Crystal; Symmetry; System; Method; Remark; Surface energy [J/m2]
Ti2WNi; P4/mmm; (110) slab, 10.9 Å slab; r2SCAN+rVV10; -; 2.72
Mg3PtAu2; P4/mmm; (101) slab, 9.1 Å slab; r2SCAN+SOC; doubtful: it includes the strain energy of another functional's geometry; 1.29
MoCo2Ni; I-4m2; (100) surface, 3.5 Å film; r²SCAN; -; 2.77
Fe5Co6Si; Immm; (001) slab, 11.8 Å slab; GGA-PBEsol; -; 2.69
Cd3ZnS3Se; Cm; (010) surface, 6.1 Å film; optB88-vdW; doubtful: it includes the strain energy of another functional's geometry; 0.48
SrPtAs; P-6m2; (11-20) slab, 10.6 Å slab; r²SCAN; -; 0.96
La2Zn6Ge3; P-62m; (10-10) surface, 19.7 Å film; BEEF-vdW; doubtful: it includes the strain energy of another functional's geometry; 1.03
Cd4HgS4Se; R3m; (11-20) slab, 8.3 Å slab; PET-OMAD-S (machine-learned potential); -; 0.35
Ru3Rh2CoAl6; Immm; (001) slab, 12.5 Å slab; r2SCAN+rVV10; -; 2.67
V3Cu; Cmmm; (010) surface, 9.7 Å film; r2SCAN+D3(BJ); -; 3.05
VPd2Cu; P4/mmm; (110) slab, 7.7 Å slab; SevenNet-0 (machine-learned potential); -; 1.53
ZnAl3; P4/mmm; (110) surface, 10.0 Å film; r²SCAN; -; 1.00
CoPt3; I4/mmm; (100) slab, 5.7 Å slab; r²SCAN; -; 2.05
ZrPd2Al5; I4/mmm; (100) slab, 4.1 Å slab; HSE; doubtful: it includes the strain energy of another functional's geometry; 1.70
TaMn2Si; Fm-3m; (110) slab, 4.1 Å slab; HSE; doubtful: it includes the strain energy of another functional's geometry; 1.35
Y3NiIn2Ga3; P-62m; (10-10) slab, 18.4 Å slab; r²SCAN; -; 0.97